Calculations on ScHf<sub>2</sub>N<sub>2</sub> (space group Immm) with DFT (PBEsol) yield a G-modulus of 114 GPa and a modulus of elasticity of 283 GPa. With hybrid DFT (HSE06), we obtain for NaCuIn<sub>2</sub>S<sub>4</sub> (space group I-4) a calculated electronic band gap of 1.84 eV. With r2SCAN, against HSE06's band edges, we obtain for a sulfur interstitial in coesite (silica) a donor CTL below the CB minimum of 5.30 eV, an acceptor CTL w.r.t. VBM of 5.02 eV and a depth of the defect's deepest level from the nearer band edge of 2.68 eV. Calculations on Hf<sub>3</sub>O<sub>3</sub>N<sub>2</sub> (space group Cmcm) with hybrid DFT (HSE06) yield a calculated E<sub>g</sub> (direct) of 4.74 eV and a calculated electronic band gap E<sub>g</sub> with SOC included of 4.57 eV. With DFT (r2SCAN), we obtain for hafnium oxysulfide (HfOS) (space group P2<sub>1</sub>3) a compression modulus of 151 GPa. Calculations on Ga3AlN4 (space group Pmn21) with DFT (r2SCAN) yield a volumetric mass density of 5.45 g cm⁻³, an E<sub>compound</sub> − E<sub>competing</sub> phases of 2 meV per atom and a cohesive energy (E<sub>coh</sub>) of 4.80 eV per atom. With r2SCAN+rVV10, we obtain for PbSb<sub>2</sub>Te<sub>4</sub> (space group R-3m) a G-modulus of 21.9 GPa and a modulus of elasticity of 53.7 GPa. With the study of adsorption in HSE06 (starting from r2SCAN's structures), we obtain for a (100)-oriented WMoB surface (space group Fmmm) a H adsorption energy (HSE06) of -1.02 eV, a N adsorption energy (HSE06) of -2.26 eV and a difference in adsorption energies (H minus N) at the HSE06 level of 1.24 eV. With r2SCAN+rVV10, against HSE06's band edges, we obtain for a carbon interstitial in Ag<sub>2</sub>GeTe<sub>2</sub>Se (space group Cmc2<sub>1</sub>) an acceptor CTL w.r.t. VBM of 0.37 eV and a depth of the defect's deepest level from the nearer band edge of 0.22 eV. Calculations on InAl<sub>2</sub>N<sub>3</sub> (space group Cmc2<sub>1</sub>) with a fit to the RPA's screening (on r2SCAN's bands) yield a screening parameter μ of 1.38 Å⁻¹. With DFT (r2SCAN), we obtain for La<sub>4</sub>OsSi<sub>5</sub>O<sub>18</sub> (space group P1) (no spin) a volumetric mass density of 4.72 g cm⁻³ and a cohesive energy (E<sub>coh</sub>) of 6.55 eV per atom. Calculations on Li4Sr3Si2N6 (space group C2/m) with r2SCAN+rVV10 yield a volumetric mass density of 3.94 g cm⁻³, an E<sub>compound</sub> − E<sub>competing</sub> phases of -22 meV per atom and a cohesive energy (E<sub>coh</sub>) of 4.50 eV per atom. With DFT (r2SCAN), we obtain for orthorhombic NdPd2Ge(101) surface (space group #62) (remark: on (101), S next to Nd and Pd, H to Ge) a r2SCAN energy of H<sub>2</sub>S fragments coadsorbed on neighboring sites of -1.93 eV. Calculations on Ti2Zn2In (space group Cmmm) with r2SCAN+rVV10 yield a cell volume per atom of 16.3 Å³ per atom. Calculations on Mn<sub>2</sub>VGe (space group Fm-3m) with the study of a magnetic slab (r2SCAN) yield a m<sub>surf</sub> − m<sub>bulk</sub> for the most magnetic element of 0.34 Bohr magnetons. Calculations on BiMn<sub>7</sub>O<sub>12</sub> (space group Im-3) with DFT (r2SCAN) yield a compression modulus of 204 GPa.